Within r2SCAN+rVV10, C3S2 (Cmce, #64) is found to have a lattice energy (E_latt) of 52.2 kJ/mol.